{"formula": "monoclinic SnMoVTiS₈", "sg": "#10", "xc": "HSE06+D3(BJ)", "total magnetic moment per atom [μB/atom]": 0.3}
{"formula": "tetragonal Rh₄Cr", "sg": "#87", "xc": "r²SCAN+rVV10", "total magnetic moment per atom [μB/atom]": 0.3}
{"formula": "ScCo2Sn", "sg": "Fm-3m", "case": "at 20 GPa", "expt.": "ScCo2Sn (Fm-3m) at ambient pressure: saturation moment per atom 0.255 μB (at 4.2 or 5 K)", "xc": "r2SCAN", "total magnetic moment per atom [μB/atom]": 0.3}
{"formula": "orthorhombic CrCaOS", "sg": "#36", "xc": "AM05", "total magnetic moment per atom [μB/atom]": 0.0}
{"formula": "monoclinic NiNaO₂", "sg": "#14", "case": "under +4.5% shear between [100] and [010]", "xc": "GAM", "total magnetic moment per atom [μB/atom]": 0.2}
{"formula": "orthorhombic Ni₂PdPt", "sg": "#65", "xc": "PBEsol+SOC", "total magnetic moment per atom [μB/atom]": 0.5}
{"formula": "cubic CoRuMo₆", "sg": "#200", "xc": "HISS", "total magnetic moment per atom [μB/atom]": 0.6}
{"formula": "rhombohedral Co₃PtSr₂", "sg": "#166", "xc": "PBEsol+SOC", "total magnetic moment per atom [μB/atom]": 0.7}